Computed values

With r2SCAN+rVV10, we obtain for MoO3·H2O in Cm a magnetization M of 0.00 Bohr magnetons per atom.
Calculations on LiLuS2 in I4_1/amd with r2SCAN yield a crystal density of 5.26 g/cm³ and a cohesive energy of the solid of 5.04 eV/atom.
Calculations on NbReO6 in I4mm with vdW-DF-cx yield a V/N of 14.2 Å^3/atom.
With r2SCAN+rVV10, we obtain for zincblende mercury(II) telluride a hyperbolic bandwidth of 0.00 eV, a C* of 7, a lightness in CIE L*a*b* colour space of 68, an a* value of 1, a b* of 7 and a solar absorptivity of a planar surface of 64 %.
With r2SCAN+rVV10, we obtain for GaSbO4 (gallium antimonate) in I4_1md a V/N of 10.7 Å^3/atom.
Calculations on CuAl2-type CuIn2 with anisotropic Eliashberg theory in r2SCAN yield a Tc within anisotropic Migdal-Eliashberg theory at the r2SCAN level of 1.1 K.
Calculations on Pb2Sb2Te5 in P-3m1 with r2SCAN+rVV10 yield a crystal density of 7.17 g/cm³, a ΔE vs. competing phases of 10 meV per atom and a cohesive energy of the solid of 2.98 eV/atom.
With r2SCAN, we obtain for LiCaSb in Pnma an electron effective mass for density of states calculations of 1.05 m_e, an electron effective mass in the lightest direction of 0.29 m_e, a largest principal value of the conduction-band effective mass tensor of 1.10 m_e, an energy of the next band above the CBM at the same k-point, relative to the CBM of 0.57 eV, a hole density-of-states effective mass of 0.36 m_e and a lowest hole effective mass in any crystal direction of 0.15 m_e.
With r2SCAN+rVV10, we obtain for La3Ge4Br in P-4m2 a V/N of 26.8 Å^3/atom.
With r2SCAN, we obtain for BaPdAl2 in Cmcm a heat of formation of -0.64 eV/atom.
Calculations on TaRe in Pm-3m with r2SCAN yield an αV KT (r2SCAN, 300 K) of 4.05 MPa/K.
With PBEsol, we obtain for Li2Hg3 in P4/mbm a crystal density of 10.82 g/cm³ and a density of states at the Fermi level of 0.27 per eV per atom.